With DFT-r2SCAN, we obtain for TiScSbO6 (P-31c, #163) (remark: without LO-TO splitting) a top optical phonon of 733 cm⁻¹. Calculations on yttrium calcium oxyborate (Cm, #8) with DFT-r2SCAN (remark: without LO-TO splitting) yield a top optical phonon of 1356 cm⁻¹. With DFT-r2SCAN, we obtain for VCu3Te2S2 (Cmm2, #35) (remark: without LO-TO splitting) a top optical phonon of 433 cm⁻¹. With DFT-r2SCAN, we obtain for ScAs3O9 (Cc, #9) (remark: without LO-TO splitting) a top optical phonon of 1025 cm⁻¹. With DFT-r2SCAN, we obtain for Sr3PtGa10O20 (C2/m) (remark: without LO-TO splitting) a top optical phonon of 823 cm⁻¹. With r2SCAN+U+rVV10, we obtain for Ta2MnF12 (P-1, #2) (remark: without LO-TO splitting) a top optical phonon of 731 cm⁻¹. Calculations on Sr4GeS5 (I4, #79) with r2SCAN+rVV10 (remark: has imaginary modes; without LO-TO splitting) yield a top optical phonon of 273 cm⁻¹. With DFT-r2SCAN, we obtain for La2CuSe4O12 (P2_1/c, #14) (remark: without LO-TO splitting) a top optical phonon of 844 cm⁻¹. With r2SCAN+U, we obtain for La2Mo2O7 (I41/a) (remark: without LO-TO splitting) a top optical phonon of 675 cm⁻¹. Calculations on terbium ruthenate (Fd-3m, #227) with DFT-r2SCAN (remark: without LO-TO splitting) yield a top optical phonon of 691 cm⁻¹. With DFT-r2SCAN, we obtain for CaLa2HfO6 (P21/c) (remark: without LO-TO splitting) a top optical phonon of 671 cm⁻¹. With DFT-r2SCAN, we obtain for SrPdZn (Pnma) (remark: without LO-TO splitting) a top optical phonon of 160 cm⁻¹. With DFT-r2SCAN, we obtain for Lu2CaO4 (Fd-3m, #227) (remark: without LO-TO splitting) a top optical phonon of 590 cm⁻¹. Calculations on Ti7Zr5O24 (P2, #3) with DFT-r2SCAN (remark: without LO-TO splitting) yield a top optical phonon of 811 cm⁻¹. Calculations on Sr2O2F2 (C2/m, #12) with DFT-r2SCAN (remark: without LO-TO splitting) yield a top optical phonon of 901 cm⁻¹. With DFT-r2SCAN, we obtain for SnV2O6 (P-31m) (remark: has imaginary modes; without LO-TO splitting) a top optical phonon of 739 cm⁻¹.